## V_Ga–3H near the a-SiO$_2$/a-InGaZnO$_4$ interface, 2.6 angstroms inside the InGaZnO$_4$ (amorphous) from interface 1
r²SCAN results
remark: one site in one model; the glass itself may hold the carrier; includes a wider rearrangement of the stack; the same calculation in HSE06 missed its lab check
transition level above valence band of amorphous InGaZnO4 (+2/0): 0.07 eV